Computed values

compound & case & theory & remark & ΔEB(O 1s) with respect to the pristine-film O average [eV] \\
\hline
amorphous InGaZnO4 & O atom (neighbours Zn at 1.85 Å (which has 3 O), Ga at 1.92 Å (4 O), Zn at 2.14 Å (4 O), In at 2.41 Å (6 O); 1.92 Å from the defect) at an O vacancy (charge +2; the missing O was bonded to 1 Ga and 2 Zn; nearest metals Zn at 2.0 Å, Zn at 2.0 Å, Ga at 2.6 Å, Ga at 2.9 Å and In at 3.7 Å) & HSE06 ΔSCF on r²SCAN geometries & not checked against measurements; a learned potential made the glass; includes a lasting rearrangement of the glass; without the cell's charged background, about 0.2 eV higher per unit of positive charge & 0.23 \\